ordered Al1.5Ga0.5O3 (No. 148), -2% equibiaxial strain in (0001) by PET-MAD-S 1.6 (machine-learned potential) => average volume per atom 8.5 Å³/atom
SSb2Te2, two-dimensional (2D) nanosheet, ε_biax = +1.5% in plane by PBE+D3 => frequency of the lowest Γ-point optical mode (negative values denote imaginary frequencies) 32.03 cm⁻¹
ordered Zr0.25Ti0.75O2 (No. 10), -3% equibiaxial strain in (100) by DFT (PBE) => average volume per atom 11.0 Å³/atom
AuBe (No. 221) by DFT-LDA => heat of formation -0.18 eV per atom
Cl3K2Na (No. 139), -2% equibiaxial strain in (001) by PET-MAD-S 1.6 (machine-learned potential) => average volume per atom 27.3 Å³/atom
Ruddlesden-Popper O4Sr2Ti (No. 139), under an applied pressure of 8 GPa by RPBE => calculated direct band gap 2.280 eV
As2In4PSb (No. 25) by GFN1-xTB (tight binding) (remark: without LO-TO splitting) => highest phonon wavenumber at q = 0 (without LO–TO splitting) 326 cm⁻¹
Mn6SSe4Te (P3m1) by DFT (PBEsol) => average volume per atom 24.7 Å³/atom